Computed values

Formula & Space group & System & Functional & Remark & Result \\
\hline
Al2Cu2TeSe3 & C2 & electrons in the conduction band & r2SCAN+SOC & - & Seebeck coefficient at 600 K (doping 1e+18 per cm³) -359 μV/K; Seebeck coefficient at 600 K (doping 1e+19 per cm³) -176 μV/K; Seebeck coefficient at 600 K (doping 1e+20 per cm³) -60 μV/K \\
Ho2MgSe4 & Fd-3m & - & r2SCAN+rVV10 & without LO-TO splitting & highest zone-center phonon frequency 261 cm⁻¹ \\
Ge2SeS & Pmc21 & - & r2SCAN meta-GGA & - & Frohlich mass (hole) 1.3 m_e; Frohlich mass (electron) 0.45 m_e \\
Nb2Mg3O8 & Cmce & - & r2SCAN meta-GGA & - & mean on site force constant (Mg) 159 N/m; mean on site force constant (Nb) 727 N/m; mean on site force constant (O) 240 N/m \\